compound	space group	system	theory	remark	result
Zr₂SnN	R3m, rhombohedral	-	DFT-PBEsol	-	volume 16.9 Å3/atom
LuAl₂Si₂	P-3m1, trigonal	-1.6% biaxial strain in the (0001) plane	PET-OMat-S (machine-learned potential)	-	lowest optical-branch frequency at the BZ center (negative for an imaginary mode) 147.5 1/cm
Cu₈Ga	I4/mmm, tetragonal	-	DFT (LDA)	-	volume 11.2 Å3/atom
Ag₁₀InSn	C2/m, monoclinic	+1.5% biaxial strain in the (001) plane	hybrid DFT (HSE06)	-	average in-plane stress (tensile positive) 0.772 GPa
Sr₆SnSiNF	F-43m, cubic	-	MS2	doubtful: it includes the strain energy of another functional's geometry	formation energy per atom -1.08 eV per atom
TiSi₃O₈	P-4, tetragonal	-	PBEsol+DMFT	-	largest persistent d-electron local moment in the paramagnet 0.000 μ_B; max. d-shell μ_inst 1.203 μ_B
VAu	P4/nmm, tetragonal	on the lattice of TiAu	DFT (r2SCAN)	-	magnetic moment 0.52 μ_B/atom
B₅N₂P₂As	I-4m2, tetragonal	-3% uniaxial strain along [001], other dimensions held	DFT-PBEsol	-	calculated band gap E_g 0.00 eV